## TaMo3Se6Te2 (P-6m2)
OFR2 results
electronic DOS in a window of about ±0.4 eV centered on the Fermi energy: 0.267 states/eV per atom

## Hf4Fe3Pt (Pmmm), no spin
DFT-PBEsol results
electronic DOS in a window of about ±0.4 eV centered on the Fermi energy: 0.878 states/eV per atom
E − EFM (reference started ferromagnetic): 33.69 meV per Fe atom

## TiSn3SSe7 (Pm), -2.4% biaxial strain in the (001) plane
MGGAC results
electronic DOS in a window of about ±0.4 eV centered on the Fermi energy: 0.184 states/eV per atom

## VMoB3 (Cmcm)
HSE12s results
electronic DOS in a window of about ±0.4 eV centered on the Fermi energy: 0.293 states/eV per atom